Zr<sub>3</sub>Nb<sub>3</sub>C in Fd-3m by DFT-r2SCAN => G-modulus 38 GPa, modulus of elasticity in tension 104 GPa
Ba3SrNiO5 in P4/nmm by HSE06, on the structure from r2SCAN+U => optical dielectric constant 3.80
Cs<sub>2</sub>AuIn<sub>3</sub>Te<sub>6</sub> in C2/c by r2SCAN+rVV10 => bulk modulus K 23 GPa
LuTe<sub>2</sub> in P-3m1 by rev-vdW-DF2 => net magnetization 0.00 Bohr magnetons per atom
HfSnGeS<sub>4</sub> in Pnma by TASK => theoretical TASK lowest direct band gap minus fundamental band gap 0.03 eV
InS in Pbca by DFT-HSE06 => theoretical direct band gap 2.65 eV [observed: InS (β, orthorhombic): smallest direct gap 2.58 eV]
Sr<sub>2</sub>Ag<sub>4</sub>Nb<sub>3</sub>O<sub>10</sub> in P-42m by r2SCAN+rVV10 => atomic volume 14.6 Å³ per atom
LiPtGa in P63/mmc by DFT-r2SCAN => crystal density 10.36 g/cm3, atomisation energy per atom 4.10 eV atom⁻¹, D(E<sub>F</sub>) 0.30 per eV per atom
CoAlSi in F-43m by DFT-r2SCAN => G-modulus 60.7 GPa, modulus of elasticity in tension 162 GPa
Er<sub>7</sub>In<sub>9</sub>O<sub>24</sub> in R-3 by DFT-r2SCAN => atomic volume 13.7 Å³ per atom
B<sub>6</sub>As<sub>2</sub>P in Fddd by r2SCAN+rVV10 => net magnetization 0.00 Bohr magnetons per atom
Cd2Zn3InGa4As5S5 in Pmm2 by DFT-r2SCAN => atomic volume 22.8 Å³ per atom